First-principles data

- Mg3CdF8 (Cmmm), +1.5% uniaxial strain along [100]: PBEsol strain energy 1.215 meV per atom, uniaxial stress (tension positive) 2.219 GPa
- InGaN₂ (R3m), (0001) in-plane biaxial strain of +2.25%: RPBE (remark: doubtful: it includes the strain energy of another functional's geometry) strain energy -9.287 meV per atom